Calculated properties

Formula	Case	Theory	Remark	Lower principal value of the electrode's lattice-mismatch strain when fitted to the film (positive if stretched) [%]	Algebraically larger principal strain of the electrode made commensurate with the film (compression negative) [%]
short-circuited Cr(001)/PbZr0.5Ti0.5O3(001)/Cr(001) capacitor with a tetragonal P4mm film	17 cation planes thick, ending in PbO, ordered alloy, bcc Cr strained to fit the film, abrupt single-domain model	r²SCAN+rVV10	not checked against measurements	0.0	0.0
tetragonal PbZr0.5Ti0.5O3(001) film (space group P4mm) between two short-circuited LaO-terminated LaNiO3(001) electrodes	17 cation layers thick, (Zr,Ti)O2-terminated, ordered alloy, cubic perovskite LaNiO3 electrodes strained to the film, abrupt single-domain model	r²SCAN+rVV10	not checked against measurements	5.1	5.1
shorted capacitor of monoclinic (P21/c) ZrO2 (001) between RuAl(110) electrodes	8 cation planes thick, clamped to the polar phase's lattice, twofold axis a along the polar phase's long axis, CsCl-type RuAl strained to fit the film, abrupt single-domain model	r²SCAN+rVV10	not checked against measurements	2.1	3.9